{"formula": "Ca2PtPd", "sg": "Fm-3m", "xc": "LDA", "heat of formation [eV atom⁻¹]": -0.76}
{"formula": "CrMo4", "sg": "R-3m", "xc": "PET-OMat-S (machine-learned potential)", "heat of formation [eV atom⁻¹]": 0.06}
{"formula": "Sr2Ca2AsS2Cl", "sg": "Imm2", "xc": "r2SCAN", "heat of formation [eV atom⁻¹]": -2.19}
{"formula": "ZrV3N4", "sg": "I4/mmm", "xc": "RPA@r²SCAN", "heat of formation [eV atom⁻¹]": -1.17}
{"formula": "Au2Cu2In", "sg": "C2/m", "xc": "PBEsol", "heat of formation [eV atom⁻¹]": -0.07}
{"formula": "Ti3SeO5", "sg": "P31m", "xc": "r²SCAN+D3(BJ)", "heat of formation [eV atom⁻¹]": -2.83}
{"formula": "CuCoS2", "sg": "P21/m", "xc": "HSE06", "remark": "doubtful", "heat of formation [eV atom⁻¹]": -0.48}
{"formula": "SbSI", "sg": "C2/m", "xc": "vdW-DF3-opt2", "heat of formation [eV atom⁻¹]": -0.54, "measured": "SbSI (phase not stated): formation enthalpy = -25.4 kcal/mol (vapour pressure measurement)"}